Simulation summary

With r²SCAN, we obtain for a (010) film of KO3Cl (about 11 Å thick, with Se for the outermost O) an electron affinity of 3.5 eV.